Calculated properties

[r2SCAN] AlZr4C3(10-11) surface [#194]: γ_surf = 2.10 J/m2
[r2SCAN] CsTh2Te3 [P63/mmc], (0001) surface: γ_surf = 0.30 J/m2
[r2SCAN+rVV10] AlLiSiTe4(114) surface [#82] (remark: perhaps lowered by a distortion): γ_surf = 0.55 J/m2
[r2SCAN] CaTeF6(210) surface [#225]: γ_surf = 0.32 J/m2
[r2SCAN+rVV10] AlGe2Se(0001) surface [#164]: γ_surf = 0.12 J/m2
[r2SCAN] Ni7Si(114) surface [#123]: γ_surf = 2.07 J/m2
[r2SCAN+rVV10] Ta5Sn12Se22(001) surface [#1]: γ_surf = 0.23 J/m2
[r2SCAN] SnSiO4(101) surface [#141]: γ_surf = 1.28 J/m2